Calculated properties

## C2H3AgClN [P21/m, #11]
r2SCAN+D3(BJ) results
frequency of the lowest Γ-point optical mode (negative values denote imaginary frequencies): 21.92 cm⁻¹

## MgZrO3 (magnesium zirconium trioxide) [Imma, #74]
rigid-ion Morse (force field) results
atomic volume: 12.0 Å3/atom

## GaAlAs2 [P3m1], +1% biaxial strain in the (0001) plane
GGA-PBEsol results
remark: doubtful: two programs disagree under PBEsol
lattice contribution to the c-axis thermal conductivity at room temperature: 29.47 W/mK
experiment: unstrained Al0.5Ga0.5As (alloy, F-43m): thermal conductivity 11 W/(m K) (alloy)

## Se6 Sn2 Zr1 [C2/m, #12]
rVV10 results
incompressibility: 34 GPa

## MnCuAl [P4/nmm]
optB88-vdW results
remark: doubtful: it includes the strain energy of another functional's geometry
formation energy per atom: -0.22 eV/atom

## ordered In0.5Al0.25Ga0.25Se [C2, #5]
sX-LDA results
calculated Eg: 0.40 eV

## Mo1 Nb4 Ta1 [Cmmm, #65], uniaxial [100] strain of +1%
r2SCAN+SOC results
density of states within about 0.2 eV of the Fermi energy: 1.173 states/eV per atom

## S5 Se3 Sn3 Ta1 [Pm, #6]
vdW-DF-cx results
remark: doubtful: it includes the strain energy of another functional's geometry
formation energy per atom: -0.58 eV/atom

## Sb2 Se2 Te1 [R3m, #160], -3% strain along the [0001] axis, no transverse cell relaxation
r2SCANh results
calculated Eg (direct): 0.572 eV

## Ag1 Au1 In2 Zr8 [C2/m, #12]
optB88-vdW results
density of states within about 0.4 eV of the Fermi energy: 0.960 states/eV per atom

## O1 Sc6 [P-31m, #162], at 1.5 GPa
HSE06 results
frequency of the lowest Γ-point optical mode (negative values denote imaginary frequencies): 148.8 cm⁻¹

## Ir2FeNi [I-4m2]
HSE06 results
formation energy per atom: -0.12 eV/atom

## Ag1 Al2 Mg1 Pt2 Zr3 [Amm2, #38]
HSEsol results
density of states within about 0.2 eV of the Fermi energy: 0.255 states/eV per atom

## Br4 Cs2 I2 Mg1 Sr1 [I4/mmm, #139]
r²SCAN results
formation energy per atom: -2.06 eV/atom

## S2 Se3 Te1 Zn6 [P1, #1]
GGA-PBEsol results
maximum phonon frequency at Γ (simulation cell): 310.8 cm⁻¹
mixing energy relative to Zn3SSe2 and Zn3STe2 in the Cc structure: 7.909 meV atom⁻¹
hole effective mass (harmonic mean over directions): 0.278 mₑ

## Ca2Pd2Ru2Si3Ge [C2]
GGA-PBEsol results
density of states within about 0.4 eV of the Fermi energy: 0.403 states/eV per atom
shear modulus (VRH average): 73.31 GPa
E_Hill: 184.1 GPa
maximum phonon frequency at Γ (simulation cell): 392.1 cm⁻¹
mixing energy relative to CaPdRuGe2 and CaPdRuSi2 in the I-4m2 structure: -1.204 meV atom⁻¹
Poisson's ratio from the Hill-averaged bulk and shear moduli: 0.255

## cubic tetranickel nitride
HSE06 results
remark: doubtful: the cells may be in different spin or electronic states, so their differences needn't come from the stated change
density of states within about 0.2 eV of the Fermi energy: 0.456 states/eV per atom
near-EF spin polarization: -64.13 %

## Ag2 Be1 O4 Ti1 [I-42m, #121]
r²SCAN results
remark: doubtful
hole effective mass (harmonic mean over directions): 2.216 mₑ

## Pt1 Sr2 Zn3 [R-3m, #166]
r²SCAN results
ρ: 7.443 g cm⁻³
average distance from each atom to its closest neighbor: 2.959 Å
a-axis lattice constant: 5.582 Å
c: 14.05 Å
average nearest-neighbor distance at the 6-coordinate Zn site: 2.808 Å

## Pb6 Se5 Te1 [C2/m, #12]
GGA-PBEsol results
remark: doubtful: the gap is so narrow that the bands may be inverted
hole effective mass (harmonic mean over directions): 0.096 mₑ

## C4 Nb1 V4 [I4/m, #87]
PET-OMAD-S (machine-learned potential) results
incompressibility: 250 GPa

## Ca1 Cu2 Te2 [P-3m1, #164]
GGA-PBEsol results
atomic volume: 23.0 Å3/atom

## Cd1 Pt1 Sn1 [F-43m, #216]
PET-MAD-S 1.6 (machine-learned potential) results
longitudinal acoustic velocity (polycrystalline average): 3.378 km/s
transverse sound velocity vt of the polycrystalline aggregate: 1.341 km/s
Debye temperature ΘD from the average sound velocity: 162.1 K

## α-quartz GeO2 [P3121], +3% biaxial strain in the (0001) plane
HSE06 results
frequency of the lowest Γ-point optical mode (negative values denote imaginary frequencies): 107.5 cm⁻¹